{"formula": "tetragonal Ta₂HfN", "sg": "P4/nmm, no. 129", "xc": "r²SCAN", "minimum swap energy ΔE_swap over pairs of unlike atoms [eV]": 1.47}
{"formula": "orthorhombic AlTi₆C₄", "sg": "Cmcm, no. 63", "xc": "r²SCAN", "minimum swap energy ΔE_swap over pairs of unlike atoms [eV]": 3.19}
{"formula": "TaFeP", "sg": "Pnma", "xc": "r²SCAN", "minimum swap energy ΔE_swap over pairs of unlike atoms [eV]": 3.61}
{"formula": "tetragonal BeCu₂SiTe₄", "sg": "I4̄, no. 82", "case": "elements: metals", "xc": "r²SCAN", "minimum swap energy ΔE_swap over pairs of unlike atoms [eV]": 0.36}
{"formula": "rhombohedral Al₄CdSb₄S", "sg": "R3m, no. 160", "xc": "r²SCAN", "minimum swap energy ΔE_swap over pairs of unlike atoms [eV]": 0.70}
{"formula": "wurtzstannite CdCu₂GeS₄", "xc": "HSE", "minimum swap energy ΔE_swap over pairs of unlike atoms [eV]": 0.37}
{"formula": "tetragonal BeCd₃Te₄", "sg": "I4̄2m, no. 121", "case": "elements: metals", "xc": "r2SCAN+rVV10", "minimum swap energy ΔE_swap over pairs of unlike atoms [eV]": 0.22}
{"formula": "orthorhombic PtSi", "sg": "Pnma, no. 62", "xc": "r²SCAN", "minimum swap energy ΔE_swap over pairs of unlike atoms [eV]": 2.31}
{"formula": "SrBe2As2", "sg": "I4/mmm", "xc": "r2SCAN+rVV10", "remark": "another defect is cheaper", "minimum swap energy ΔE_swap over pairs of unlike atoms [eV]": 4.78}
{"formula": "Mn2Co4GaGe", "sg": "R-3m", "xc": "r²SCAN", "minimum swap energy ΔE_swap over pairs of unlike atoms [eV]": 0.02}
{"formula": "orthorhombic Al₄CoCe", "sg": "Pmma, no. 51", "xc": "r²SCAN", "minimum swap energy ΔE_swap over pairs of unlike atoms [eV]": 2.38}
{"formula": "MgTa2N4", "sg": "Cmcm", "xc": "r²SCAN", "minimum swap energy ΔE_swap over pairs of unlike atoms [eV]": 0.84}
{"formula": "orthorhombic Ga₂CuY", "sg": "Cmmm, no. 65", "xc": "r²SCAN", "minimum swap energy ΔE_swap over pairs of unlike atoms [eV]": 0.50}
{"formula": "orthorhombic HfNiTe₂", "sg": "Cmce, no. 64", "xc": "r2SCAN+rVV10", "remark": "another defect is cheaper", "minimum swap energy ΔE_swap over pairs of unlike atoms [eV]": 2.40}
{"formula": "orthorhombic Al₅Ag₅Ba₂", "sg": "Cmmm, no. 65", "case": "elements: metals", "xc": "r²SCAN", "minimum swap energy ΔE_swap over pairs of unlike atoms [eV]": -0.12}
{"formula": "tetragonal GaTcGe", "sg": "I4/mmm, no. 139", "xc": "r²SCAN", "minimum swap energy ΔE_swap over pairs of unlike atoms [eV]": -0.04}
{"formula": "orthorhombic AlAu₂", "sg": "Pnnm, no. 58", "xc": "r²SCAN", "minimum swap energy ΔE_swap over pairs of unlike atoms [eV]": 0.88}
{"formula": "tetragonal Ag₆SrSi₂", "sg": "P4/mmm, no. 123", "xc": "r²SCAN", "minimum swap energy ΔE_swap over pairs of unlike atoms [eV]": 0.81}
{"formula": "trigonal Be₂MgP₂", "sg": "P3̄m1, no. 164", "xc": "r²SCAN", "minimum swap energy ΔE_swap over pairs of unlike atoms [eV]": 2.24}
{"formula": "Co2PdPt3", "sg": "P4/mmm", "xc": "r²SCAN", "minimum swap energy ΔE_swap over pairs of unlike atoms [eV]": 0.24}
{"formula": "tetragonal Sn₂CuZr", "sg": "P4/nmm, no. 129", "xc": "r²SCAN", "minimum swap energy ΔE_swap over pairs of unlike atoms [eV]": 1.27}
{"formula": "ZrGa2-type Al₂Ti", "xc": "r²SCAN", "minimum swap energy ΔE_swap over pairs of unlike atoms [eV]": 1.60}
{"formula": "tetragonal Pd₂Ni", "sg": "I4/mmm, no. 139", "xc": "r²SCAN", "minimum swap energy ΔE_swap over pairs of unlike atoms [eV]": 0.39}
{"formula": "monoclinic CuAg₂NaTe₂", "sg": "C2/m, no. 12", "xc": "r²SCAN", "minimum swap energy ΔE_swap over pairs of unlike atoms [eV]": -0.20}
{"formula": "tetragonal InTlSe₂", "sg": "I4/mcm, no. 140", "xc": "HSE", "minimum swap energy ΔE_swap over pairs of unlike atoms [eV]": 1.53}
{"formula": "Ag2Ga2Te3S", "sg": "C2", "xc": "r2SCAN+rVV10", "minimum swap energy ΔE_swap over pairs of unlike atoms [eV]": 1.13}
{"formula": "rhombohedral SnCaTe₂", "sg": "R3̄m, no. 166", "case": "elements: metals", "xc": "r²SCAN", "minimum swap energy ΔE_swap over pairs of unlike atoms [eV]": -0.30}
{"formula": "SrMg9Au2", "sg": "I41/amd", "xc": "r²SCAN", "minimum swap energy ΔE_swap over pairs of unlike atoms [eV]": 0.58}
{"formula": "triclinic CsGeVS₅", "sg": "P1̄, no. 2", "case": "elements: metals", "xc": "r²SCAN", "minimum swap energy ΔE_swap over pairs of unlike atoms [eV]": 0.71}
{"formula": "Mn3Co4Al", "sg": "I4/mmm", "xc": "r²SCAN", "minimum swap energy ΔE_swap over pairs of unlike atoms [eV]": -0.28}
{"formula": "hexagonal ZnKAs", "sg": "P6₃/mmc, no. 194", "xc": "r2SCAN+rVV10", "minimum swap energy ΔE_swap over pairs of unlike atoms [eV]": 2.73}
{"formula": "cubic Co₂₀Mn₃B₆", "sg": "Fm3̄m, no. 225", "xc": "r²SCAN", "minimum swap energy ΔE_swap over pairs of unlike atoms [eV]": 0.04}